When gaseous SOF3 (name: trifluorooxosulfur) is calculated with ωB97M-V//ωB97X-D3(BJ) (remark: not checked against measurements), the first vertical ionization energy is 11.61 eV, the adiabatic ionization energy is 8.68 eV, the VEA is 2.73 eV and the vertical detachment energy (VDE) of the anion is 5.34 eV.

We ran PBE0-D3(BJ)//ωB97X-D3(BJ) on gaseous SnMe3(OAc) (name: (acetato)trimethyltin) (remark: not checked against measurements) and found that its first vertical ionization energy is 9.26 eV and its adiabatic ionization energy is 8.21 eV.

We ran CCSD(T)//ωB97X-D3(BJ) on gaseous GeOCl2 (name: dichlorooxogermanium) and found that its first vertical ionization energy is 11.04 eV.

We ran ωB97M-V//ωB97X-D3(BJ) on gaseous SiH2(C2H4) (name: (ethylene)dihydridosilicon) (remark: not checked against measurements) and found that its first vertical ionization energy is 9.26 eV and its adiabatic ionization energy is 8.39 eV.

We ran r2SCAN-D4//ωB97X-D3(BJ) on gaseous Ta(NtBu)F2 (name: (tert-butylimido)difluorotantalum) (remark: not checked against measurements) and found that its first vertical ionization energy is 8.41 eV, its adiabatic ionization energy is 7.79 eV, its VEA is 1.20 eV, its EA (adiabatic) is 1.24 eV and its vertical detachment energy (VDE) of the anion is 1.31 eV.

When gaseous SiCl2(OSiMe3) (name: dichloro(trimethylsiloxo)silicon) is calculated with B2GP-PLYP-D3(BJ)//ωB97X-D3(BJ) (remark: not checked against measurements), the first vertical ionization energy is 8.60 eV, the adiabatic ionization energy is 6.93 eV, the VEA is 1.33 eV, the EA (adiabatic) is 2.46 eV and the vertical detachment energy (VDE) of the anion is 3.47 eV.

We ran r2SCAN-D4//ωB97X-D3(BJ) on gaseous Rh(Me-amd)(CO) (name: carbonyl(N,N'-dimethylacetamidinato)rhodium) (remark: not checked against measurements) and found that its first vertical ionization energy is 7.00 eV, its adiabatic ionization energy is 6.76 eV, its VEA is 0.77 eV and its EA (adiabatic) is 1.23 eV.

When gaseous CHI (name: iodomethylene) is calculated with CCSD(T)//ωB97X-D3(BJ) (remark: a ground state's spin is unsure; spin-contaminated), the first vertical ionization energy is 8.91 eV and the adiabatic ionization energy is 8.52 eV.

We ran B2GP-PLYP-D3(BJ)//ωB97X-D3(BJ) on gaseous GeMe2(vinyl) (name: dimethyl(vinyl)germanium) (remark: not checked against measurements) and found that its first vertical ionization energy is 7.06 eV, its adiabatic ionization energy is 6.16 eV, its VEA is 0.66 eV, its EA (adiabatic) is 1.30 eV and its vertical detachment energy (VDE) of the anion is 1.83 eV.

We ran CCSD(T)//ωB97X-D3(BJ) on gaseous NbF2Cl2 (name: dichlorodifluoroniobium) (remark: not checked against measurements) and found that its first vertical ionization energy is 8.36 eV, its adiabatic ionization energy is 8.02 eV and its VEA is 1.26 eV.

When gaseous Bi(OH)3 (name: trihydroxobismuth) is calculated with B2GP-PLYP-D3(BJ)//ωB97X-D3(BJ) (remark: not checked against measurements), the first vertical ionization energy is 10.48 eV, the adiabatic ionization energy is 10.01 eV, the EA (adiabatic) is 0.60 eV and the vertical detachment energy (VDE) of the anion is 2.15 eV.

We ran PBE0-D3(BJ)//ωB97X-D3(BJ) on gaseous BH3(SMe2) (name: (dimethyl sulfide)trihydridoboron) (remark: not checked against measurements) and found that its first vertical ionization energy is 9.91 eV and its adiabatic ionization energy is 8.92 eV.

When gaseous CoClBr (name: bromochlorocobalt) is calculated with ωB97M-V//ωB97X-D3(BJ) (remark: not checked against measurements), the first vertical ionization energy is 10.65 eV, the adiabatic ionization energy is 10.61 eV, the VEA is 2.54 eV, the EA (adiabatic) is 2.60 eV and the vertical detachment energy (VDE) of the anion is 2.71 eV.

When gaseous CoOBr (name: bromooxocobalt) is calculated with r2SCAN-D4//ωB97X-D3(BJ) (remark: not checked against measurements; the double hybrid and the other functionals disagree), the first vertical ionization energy is 10.36 eV.

When gaseous TeO(OH) (name: hydroxooxotellurium) is calculated with B2GP-PLYP-D3(BJ)//ωB97X-D3(BJ) (remark: not checked against measurements), the first vertical ionization energy is 8.61 eV, the adiabatic ionization energy is 8.60 eV, the VEA is 1.33 eV, the EA (adiabatic) is 1.64 eV and the vertical detachment energy (VDE) of the anion is 1.86 eV.

When gaseous W(CO)2(NH3) (name: amminedicarbonyltungsten) is calculated with r2SCAN-D4//ωB97X-D3(BJ) (remark: not checked against measurements), the first vertical ionization energy is 6.72 eV, the adiabatic ionization energy is 6.55 eV, the VEA is 0.90 eV, the EA (adiabatic) is 0.90 eV and the vertical detachment energy (VDE) of the anion is 1.20 eV.

We ran r2SCAN-D4//ωB97X-D3(BJ) on gaseous GaH2(NEtMe) (name: (ethylmethylamido)dihydridogallium) (remark: this method's mean absolute error is over its lab check's limit) and found that its first vertical ionization energy is 8.05 eV.

We ran r2SCAN-D4//ωB97X-D3(BJ) on gaseous TaFCl (name: chlorofluorotantalum) (remark: not checked against measurements; a ground state's spin is unsure) and found that its first vertical ionization energy is 8.31 eV, its adiabatic ionization energy is 7.85 eV, its VEA is 1.12 eV, its EA (adiabatic) is 1.13 eV and its vertical detachment energy (VDE) of the anion is 1.19 eV.

When gaseous InCl2(OH2) (name: aquadichloroindium) is calculated with PBE0-D3(BJ)//ωB97X-D3(BJ) (remark: not checked against measurements), the first vertical ionization energy is 8.59 eV, the adiabatic ionization energy is 7.29 eV, the VEA is 2.18 eV, the EA (adiabatic) is 3.12 eV and the vertical detachment energy (VDE) of the anion is 3.84 eV.

When gaseous CoOI2 (name: diiodooxocobalt) is calculated with CCSD(T)//ωB97X-D3(BJ) (remark: not checked against measurements; a ground state's spin is unsure), the first vertical ionization energy is 8.81 eV, the adiabatic ionization energy (AIE) including structural rearrangement of the cation is 8.49 eV and the EA (adiabatic) is 4.75 eV.

We ran B2GP-PLYP-D3(BJ)//ωB97X-D3(BJ) on gaseous Co(SiCl3)(CO)3 (name: tricarbonyl(trichlorosilyl)cobalt) (remark: not checked against measurements; the double hybrid and the other functionals disagree; spin-contaminated; an electronic state is unsure) and found that its first vertical ionization energy is 9.46 eV.

When gaseous BiOCl (name: chlorooxobismuth) is calculated with ωB97M-V//ωB97X-D3(BJ) (remark: not checked against measurements), the first vertical ionization energy is 9.92 eV, the adiabatic ionization energy is 9.50 eV, the VEA is 1.87 eV, the EA (adiabatic) is 2.14 eV and the vertical detachment energy (VDE) of the anion is 2.27 eV.

When gaseous SnCl3 (name: tin trichloride) is calculated with B2GP-PLYP-D3(BJ)//ωB97X-D3(BJ) (remark: not checked against measurements), the first vertical ionization energy is 9.60 eV, the adiabatic ionization energy is 8.68 eV, the VEA is 3.35 eV, the EA (adiabatic) is 4.13 eV and the vertical detachment energy (VDE) of the anion is 4.59 eV.

When gaseous InMe2(dmp) (name: (3-dimethylaminopropyl)dimethylindium (DADI)) is calculated with r2SCAN-D4//ωB97X-D3(BJ) (remark: not checked against measurements), the first vertical ionization energy is 7.66 eV and the adiabatic ionization energy is 6.77 eV.